Calculated properties

When Mo((CH3)3CN)2(N(CH3)2)2 adsorbed on Mo(321) precovered with 7.8 O per nm² (simulation cell of 1.67 nm² in the surface plane) is calculated with rev-vdW-DF2 (remark: the layer rearranges into a higher form than its reference, and a lower one may exist; it may split as it lands), the shortest bond between an Mo atom of the adsorbate and an Mo atom of the surface is 2.50 Å, the shortest N–Mo bond length between adsorbate and surface is 2.01 Å, the longest C-C bond length in the adsorbate is 1.54 Å, the r_max(Mo–N), adsorbate-internal bonds is 2.25 Å and the r_max(C–N), adsorbate-internal bonds is 1.52 Å.